DFT results

Crystal	Symmetry	System	Method	Result
DyTiNbO6	P21/c	-	DFT-r2SCAN	formation enthalpy -3.43 eV/atom
BiSc6Se5	C2/m	-	DFT-r2SCAN	ρ(300 K) 76.2 μΩ cm
Cu3GeO4	C2/m	-	DFT-r2SCAN	bulk modulus B 133 GPa
Zn2GeP2Te(001) slab	I-4m2	-	r²SCAN+rVV10	surface formation energy 0.88 J/m^2
Ti3SnN	Cmcm	-	DFT-r2SCAN	net magnetic moment μ 0.00 μB/atom
YZr3Rh3PtSb4	R3m	-	DFT-r2SCAN	net magnetic moment μ 0.00 μB/atom
LaLuV2O6	P21	-	r²SCAN+U	net magnetic moment μ 0.00 μB/atom
PdPt2	P63/mmc	-	DFT-r2SCAN	bulk modulus B 242 GPa
AgPb2Cu2V3O12	I41/a	-	r²SCAN+U	cell volume per atom 13.0 Å3/atom
zinc-blende GaP	F-43m	carriers: holes	a thermal average over PBEsol's bands (fitted to HSE06's, with spin-orbit coupling)	m*h,cond (HSE06 bands) 0.490 m0
NaPbMgInSe4	P2/m	-	DFT-r2SCAN	calculated band gap 0.00 eV
KTlBi2Te4	R-3m	-	DFT-HSE06	calculated lowest direct bandgap 1.02 eV
GaGe2SbTe6	P312	-	perturbation theory (r²SCAN)	ε∞ used in AMSET 16.1
GaSiSe	P-3m1	temperature: 300	Boltzmann equation in r²SCAN+D4	orientation-averaged phonon thermal conductivity at 300 K from r²SCAN Boltzmann transport calculations 27.99 W/mK; lowest directional κL at 300 K (r2SCAN, phonon BTE) 1.75 W/mK; lattice thermal conductivity anisotropy κ_max/κ_min at 300 K (dispersion-corrected r2SCAN) 23.4; mean fractional phonon linewidth ⟨Γ/ω⟩ at T = 300 K from vdW-corrected r²SCAN 0.6 %; fractional contribution of intermode tunnelling to κph at T = 300 K from the phonon Boltzmann equation in r2SCAN 0.18 %
Rh2Sb(111) slab	Fm-3m	-	DFT-r2SCAN	work function Φ 4.69 eV
AgBiTi2O6	R3	-	DFT-r2SCAN	crystal density 7.07 g/cm^3; formation energy ΔEcp relative to the most competing phases 52 meV atom⁻¹; cohesion energy 5.45 eV/atom